{"formula": "In₃Pd₁₃", "sg": "Amm2", "case": "neutral vacant Pd site (Va_Pd) (site 4 of 7), 32-atom cell", "xc": "GAM", "density of states within about 0.4 eV of the Fermi level [states/eV per atom]": 0.777}
{"formula": "full-Heusler Ga₂IrLi", "case": "neutral Ga-on-Ir antisite (Ga_Ir), 32-atom cell", "xc": "PBEsol", "density of states within about 0.4 eV of the Fermi level [states/eV per atom]": 0.338}
{"formula": "Al₉CaSr₄", "sg": "R3̄m", "xc": "BLYP", "density of states within about 0.4 eV of the Fermi level [states/eV per atom]": 0.452}
{"formula": "Hf2Ta5C7", "sg": "R-3m", "case": "W substituting for Ta (site 1 of 3), 20% W", "xc": "HSEsol", "density of states within about 0.4 eV of the Fermi level [states/eV per atom]": 0.227}